First-principles data

The band of the bend of OH bonded to Si (the higher in wavenumber of 2 such; one mode per cell) at the reacting site after the step B-O-H* + HfCl4 → B-O-HfCl3* + HCl (earlier: BCl3 binds at O-H and loses Cl as HCl, then H2O replaces the grafted group's Cl with OH, releasing HCl (twice)) on α-cristobalite SiO2(101) with 4.9 single silanols per nm² (1.6 nm² cell) was studied in rev-vdW-DF2 (remark: not checked against measurements; the product may have lower forms), where its infrared intensity per cell for polarization perpendicular to the surface equals 12 km/mol.